Calculated properties

G0W0@ωB97X-D3(BJ)//ωB97X-D3(BJ) run on gaseous CH2FCH2F, name: 1,2-difluoroethane finished: binding energy of occupied level 1 (counted from the highest, with levels of like energy grouped) = 12.8 eV, binding energy of occupied level 2 (counted from the highest, with levels of like energy grouped) = 13.4 eV, binding energy of occupied level 3 (counted from the highest, with levels of like energy grouped) = 13.5 eV, binding energy of occupied level 4 (counted from the highest, with levels of like energy grouped) = 15.0 eV, binding energy of occupied level 5 (counted from the highest, with levels of like energy grouped) = 16.6 eV, binding energy of occupied level 6 (counted from the highest, with levels of like energy grouped) = 17.5 eV
G0W0@ωB97X-D3(BJ)//ωB97X-D3(BJ) run on gaseous RhMe(CO)4, name: tetracarbonyl(methyl)rhodium (remark: not checked against measurements) finished: binding energy of occupied level 1 (counted from the highest, with levels of like energy grouped) = 8.7 eV, binding energy of occupied level 2 (counted from the highest, with levels of like energy grouped) = 10.3 eV, binding energy of occupied level 3 (counted from the highest, with levels of like energy grouped) = 10.4 eV, binding energy of occupied level 4 (counted from the highest, with levels of like energy grouped) = 13.8 eV, binding energy of occupied level 5 (counted from the highest, with levels of like energy grouped) = 15.5 eV, binding energy of occupied level 6 (counted from the highest, with levels of like energy grouped) = 16.0 eV
G0W0@ωB97X-D3(BJ)//ωB97X-D3(BJ) run on gaseous IO2, name: iodine dioxide (remark: not checked against measurements) finished: binding energy of occupied level 1 (counted from the highest, with levels of like energy grouped) = 10.0 eV, binding energy of occupied level 2 (counted from the highest, with levels of like energy grouped) = 10.9 eV, binding energy of occupied level 3 (counted from the highest, with levels of like energy grouped) = 11.5 eV, binding energy of occupied level 4 (counted from the highest, with levels of like energy grouped) = 11.9 eV, binding energy of occupied level 5 (counted from the highest, with levels of like energy grouped) = 12.5 eV, binding energy of occupied level 6 (counted from the highest, with levels of like energy grouped) = 13.9 eV
G0W0@ωB97X-D3(BJ)//ωB97X-D3(BJ) run on gaseous Ir(MeCp)(C4H6), name: (butadiene)(methylcyclopentadienyl)iridium (remark: not checked against measurements) finished: binding energy of occupied level 1 (counted from the highest, with levels of like energy grouped) = 7.2 eV, binding energy of occupied level 2 (counted from the highest, with levels of like energy grouped) = 8.0 eV, binding energy of occupied level 3 (counted from the highest, with levels of like energy grouped) = 8.2 eV, binding energy of occupied level 4 (counted from the highest, with levels of like energy grouped) = 8.6 eV, binding energy of occupied level 5 (counted from the highest, with levels of like energy grouped) = 10.3 eV, binding energy of occupied level 6 (counted from the highest, with levels of like energy grouped) = 11.2 eV
G0W0@ωB97X-D3(BJ)//ωB97X-D3(BJ) run on gaseous ZnH(NEtMe), name: (ethylmethylamido)hydridozinc finished: binding energy of occupied level 1 (counted from the highest, with levels of like energy grouped) = 7.9 eV
G0W0@ωB97X-D3(BJ)//ωB97X-D3(BJ) run on gaseous IrO2F2, name: difluorodioxoiridium (remark: not checked against measurements) finished: binding energy of occupied level 1 (counted from the highest, with levels of like energy grouped) = 10.9 eV, binding energy of occupied level 2 (counted from the highest, with levels of like energy grouped) = 11.5 eV, binding energy of occupied level 3 (counted from the highest, with levels of like energy grouped) = 13.5 eV, binding energy of occupied level 4 (counted from the highest, with levels of like energy grouped) = 13.7 eV, binding energy of occupied level 5 (counted from the highest, with levels of like energy grouped) = 14.6 eV, binding energy of occupied level 6 (counted from the highest, with levels of like energy grouped) = 15.1 eV
G0W0@ωB97X-D3(BJ)//ωB97X-D3(BJ) run on gaseous GeH3F, name: fluorogermane finished: binding energy of occupied level 1 (counted from the highest, with levels of like energy grouped) = 12.8 eV, binding energy of occupied level 2 (counted from the highest, with levels of like energy grouped) = 15.1 eV, binding energy of occupied level 3 (counted from the highest, with levels of like energy grouped) = 19.6 eV
G0W0@ωB97X-D3(BJ)//ωB97X-D3(BJ) run on gaseous 4-MeC6H4NH2, name: 4-methylaniline finished: binding energy of occupied level 1 (counted from the highest, with levels of like energy grouped) = 7.7 eV, binding energy of occupied level 2 (counted from the highest, with levels of like energy grouped) = 9.0 eV, binding energy of occupied level 3 (counted from the highest, with levels of like energy grouped) = 10.8 eV, binding energy of occupied level 4 (counted from the highest, with levels of like energy grouped) = 11.9 eV, binding energy of occupied level 5 (counted from the highest, with levels of like energy grouped) = 12.2 eV, binding energy of occupied level 6 (counted from the highest, with levels of like energy grouped) = 13.0 eV
G0W0@ωB97X-D3(BJ)//ωB97X-D3(BJ) run on gaseous Al(O2CH)3, name: tris(formato)aluminium finished: binding energy of occupied level 1 (counted from the highest, with levels of like energy grouped) = 12.1 eV
G0W0@ωB97X-D3(BJ)//ωB97X-D3(BJ) run on gaseous InCl2(NH2), name: amidodichloroindium finished: binding energy of occupied level 1 (counted from the highest, with levels of like energy grouped) = 10.4 eV
G0W0@ωB97X-D3(BJ)//ωB97X-D3(BJ) run on gaseous IrMeF, name: fluoro(methyl)iridium (remark: not checked against measurements; a ground state's spin is unsure) finished: binding energy of occupied level 1 (counted from the highest, with levels of like energy grouped) = 9.1 eV, binding energy of occupied level 2 (counted from the highest, with levels of like energy grouped) = 9.1 eV, binding energy of occupied level 3 (counted from the highest, with levels of like energy grouped) = 9.4 eV, binding energy of occupied level 4 (counted from the highest, with levels of like energy grouped) = 9.5 eV, binding energy of occupied level 5 (counted from the highest, with levels of like energy grouped) = 9.6 eV, binding energy of occupied level 6 (counted from the highest, with levels of like energy grouped) = 9.9 eV